We ran r2SCAN on the (100) surface of Ti3AuAl2 in Cmmm (3.9 Å film) and found that its surface energy γ is 1.87 J m⁻². When the (100) surface of Sc6CN2 in C2/m (6.9 Å film) is calculated with PET-OMAD-S (machine-learned potential), the surface energy γ is 1.09 J m⁻².